Formula, Space group, Case, Theory, Remark, Result, experimental value
Hf2Zr2C3, P-1, "neutral Zr-on-Hf antisite, 28-atom cell", LDA, -, electronic density of states near the Fermi level (within about 0.4 eV) 0.349 states/eV per atom, -
InGa4PSb4, "R3m, No. 160", -, BLYP, -, electronic density of states near the Fermi level (within about 0.2 eV) 0.063 states/eV per atom, -
SrAuZn2Sn, I4mm, "(100) surface, 4.4 Å film", r2SCAN+SOC, -, E_vac − EF 3.2 eV, -
V-Cr compound V8Cr, "I4/mmm, No. 139", "(101) slab, d_slab = 8.4 Å", r2SCAN, -, electronic density of states near the Fermi level (within about 0.2 eV) 1.386 states/eV per atom, -
Rh-Co-Pt compound RhCo3Pt, "R3m, No. 160", "(11-20) slab, d_slab = 6.5 Å", r2SCAN, -, electronic density of states near the Fermi level (within about 0.2 eV) 0.871 states/eV per atom; spin polarisation of the electronic states near the Fermi level -47.07 %; largest local spin magnetic moment μ_spin 2.174 Bohr magnetons, -
Sn2PbSi3C4Ge2, "P1, No. 1", -, PBEsol, -, V/N 17 A^3/atom, -
Cs4TlCl5, I4, -, N12, doubtful, effective mass of electrons 0.98 mₑ, -
WFePt2, I4/mmm, "(100) surface, 3.8 Å film", HSE06, -, calculated VBM–CBM gap 0.0 eV, -
Ca-Zn-Sn compound Ca2ZnSn, "P4/mmm, No. 123", "neutral Ca monovacancy, 32-site supercell, all Δμ = 0 relative to the elemental phases", optB88-vdW, doubtful: it includes the strain energy of another functional's geometry, defect formation enthalpy ΔHf 2.1 eV, -
Ca2AgCu4As3 (calcium silver copper arsenide), "P-4m2, No. 115", "neutral Cu-on-As antisite (4-fold site), 30-site supercell, all Δμ = 0 relative to the elemental phases", r2SCAN, -, defect formation enthalpy ΔHf 1.4 eV, -
Zn8N4H3F, "C222, No. 21", -, PBEsol, doubtful: it relaxed to a cell whose proportions differ from the given one's by over 8%, calculated VBM–CBM gap 0.8 eV, -
Y-Ag-In compound Y4AgIn, "P4/mmm, No. 123", "Pd at the Ag position, 1 out of 4", MS-PBEl, doubtful: it includes the strain energy of another functional's geometry, ΔE_sub -0.9 eV, -
Sc6Bi3SbTe2, C2, -, r2SCAN, -, electronic density of states near the Fermi level (within about 0.4 eV) 0.485 states/eV per atom; mixing energy relative to Sc3Sb2Te and Sc3Bi2Te in the C2/c structure -0.133 meV per atom, -
Zr4Ir4Cu4AlGa3, "P-43m, No. 215", -, PBEsol, -, electronic density of states near the Fermi level (within about 0.4 eV) 0.611 states/eV per atom; mixing energy relative to ZrIrCuAl and ZrIrCuGa in the F-43m structure -0.889 meV per atom, -
ordered InP0.2As0.8, "Imm2, No. 44", -, PBEsol, -, formation enthalpy -0.2 eV per atom, -
Co-Ni compound Co4Ni, "I4/m, No. 87", -, PBEsol, -, electronic density of states near the Fermi level (within about 0.4 eV) 1.113 states/eV per atom; spin polarisation of the electronic states near the Fermi level -59.18 %; Hill-averaged shear modulus GH 116.6 GPa; aggregate Young's modulus Y (VRH) 301.0 GPa; elastic stiffness constant C11 367.6 GPa; elastic stiffness constant C12 160.5 GPa, -
ordered Hf2Se0.5S0.5, "P-6m2, No. 187", -, HSE06, -, electronic density of states near the Fermi level (within about 0.4 eV) 0.366 states/eV per atom, -
Hf3ZrBi2P2 (hafnium zirconium bismuth phosphide), "P3m1, No. 156", -, PBEsol, -, V/N 21 A^3/atom, -
Ta-Fe compound Ta5Fe, "P4/mmm, No. 123", "(101) slab, d_slab = 6.0 Å", PBEsol, -, electronic density of states near the Fermi level (within about 0.2 eV) 1.030 states/eV per atom; largest local spin magnetic moment μ_spin 0.000 Bohr magnetons, -
Lu-Ag compound LuAg4, "I4/m, No. 87", "(101) slab, d_slab = 10.5 Å", BEEF-vdW, -, E_vac − EF 4.4 eV, -
La4BiAs2Se, "P2/m, No. 10", "Sb at the Bi position, 1 out of 4", HSE06, -, electronic density of states near the Fermi level (within about 0.4 eV) 0.263 states/eV per atom, -
Au, R-3m, "(0001) surface, 21.4 Å film", HSE06, -, E_vac − EF 5.1 eV, Au (phase not stated): work function = 4.89 eV (average of reported values)
Mo-Mg-Al compound Mo4MgAl19, "P1, No. 1", middle dopant pair, HSE03, doubtful: it includes the strain energy of another functional's geometry, energy of the pair relative to the two isolated defects 0.193 eV, -
Au-Cu-Zn compound AuCu2Zn, "P4/mmm, No. 123", "Ga at the Zn position, 1 out of 8", r2SCAN, -, electronic density of states near the Fermi level (within about 0.4 eV) 0.294 states/eV per atom, -